compound, case, functional, remark, result
"Ge/Ti-codoped ZrO2 in the antipolar Pbca phase, 6.25 cation% Ge and 6.25 cation% Ti", "stress-free, one quasi-random Zr28Ge2Ti2O64 cell", r2SCAN, not checked against measurements, calculated band gap (counting any defect levels) 3.2 eV
"AlN (wurtzite), Sr content 25% and Sn content 25% of cation sites", "stress-free, one quasi-random Al24Sr12Sn12N48 cell, lowest unconstrained path found for polarization reversal in 48 formula units", HSE06 on r2SCAN+rVV10 geometries, -, calculated band gap (at the transition state) 1.4 eV
"HfO2:Nd (Pca2₁, 6.25% cation-site substitution, 1.56% of O sites vacant for charge balance)", "(001) film at 0% biaxial strain, one quasi-random Hf30Nd2O63 cell, uniform polarization reversal with oxygen crossing the cation planes, through Pbcm", HSE06 on r2SCAN+rVV10 geometries, 4f levels left out, calculated band gap (at the transition state) 4.9 eV
"HfO2:(Sc,V) in the polar Pca2₁ phase, on 3.12% and 3.12% of cation sites respectively", "stress-free, one quasi-random Hf30ScVO64 cell, lowest unconstrained path found for polarization reversal in 32 formula units", HSE06 on r2SCAN+rVV10 geometries, -, calculated band gap (at the transition state) 3.7 eV
"(Ge, Sn)-codoped t-ZrO2 (P42/nmc) with dopants on 6.25% and 6.25% of cation sites, respectively", "stress-free, one quasi-random Zr28Ge2Sn2O64 cell", HSE06, "not checked against measurements; the tetragonal cell is distorted, and is tetragonal only on average", calculated band gap (counting any defect levels) 5.3 eV
wurtzite-type Al0.67Sc0.33N doped with silicon on 4.17% of the cation sites and carbon on 4.17% of the anion sites, "stress-free, one quasi-random Al30Sc16Si2C2N46 cell, lowest unconstrained path found for polarization reversal in 48 formula units", HSE06 on r2SCAN+rVV10 geometries, -, calculated band gap (at the transition state) 3.3 eV
"Hf0.5Zr0.5O2:(Y,Ta) in the polar Pca2₁ phase, on 6.25% and 6.25% of cation sites respectively", "(001) film at 0% biaxial strain, one quasi-random Hf14Zr14Y2Ta2O64 cell, lowest unconstrained path found for polarization reversal in 32 formula units", HSE06 on r2SCAN+rVV10 geometries, -, calculated band gap (at the transition state) 5.3 eV
"C-substituted t-phase ZrO2 (space group P42/nmc), 3.12% of anion sites C, 3.12% of O sites vacant for charge compensation", "stress-free, Zr32C2O60 cell", r2SCAN+rVV10, not checked against measurements, calculated band gap (counting any defect levels) 2.9 eV
tetragonal (P42/nmc) ZrO2 with Ba on 3.12% of the cation sites and Mo on 3.12% of the cation sites, "stress-free, one quasi-random Zr30BaMoO64 cell", r2SCAN+rVV10, not checked against measurements, calculated band gap (counting any defect levels) 2.6 eV
aluminum-doped wurtzite ZnO (8.33% of the cation sites) with 4.17% compensating cation vacancies, "stress-free, one quasi-random Zn42Al4O48 cell, uniform polarization reversal through the layered hexagonal structure", HSE06 on r2SCAN+rVV10 geometries, -, calculated band gap (at the transition state) 2.8 eV
"an SnS-type monolayer of SnGeSSe (Ge and S above, Sn and Se below)", relaxed from a polar start, r2SCAN, not checked against measurements, calculated band gap 1.4 eV
layered hexagonal (held flat) ZnO with In on 8.33% of the cation sites and compensating vacancies on 4.17% of the cation sites, "stress-free, one quasi-random Zn42In4O48 cell", LDA, the same calculation in HSE06 missed its lab check, calculated band gap (counting any defect levels) 0.8 eV
bilayer of boron phosphide on MoSSe (Se-Mo-S from the bottom) in AbA Bc stacking, "sites lettered from the bottom, anions in capitals, strained to a common lattice", LDA, not checked against measurements, calculated band gap 0.7 eV
"HfO2:Sc (Pca2₁, 6.25% cation-site substitution, 1.56% of O sites vacant for charge balance)", "(001) film at -1% biaxial strain, one quasi-random Hf30Sc2O63 cell, uniform polarization reversal with oxygen crossing the cation planes, through Pbcm", HSE06 on r2SCAN+rVV10 geometries, -, calculated band gap (at the transition state) 4.7 eV
GaSe multilayer (N = 4) with stacking sequence (AbbA)(BaaB)(AbbA)(BaaB), "sites lettered from the bottom, anions in capitals", rev-vdW-DF2 with spin-orbit coupling, not checked against measurements, calculated band gap 1.0 eV
"Hf0.5Zr0.5O2 + 3.12 at.% Sr (cation basis), orthorhombic Pbca, antipolar, with 1.56% of O sites empty to balance the dopant charge", "clamped to the polar phase's (001) plane at +3% biaxial strain, in its own lowest orientation, one quasi-random Zr16Hf15SrO63 cell", HSE06 on r2SCAN+rVV10 geometries, not checked against measurements, calculated band gap (counting any defect levels) 5.5 eV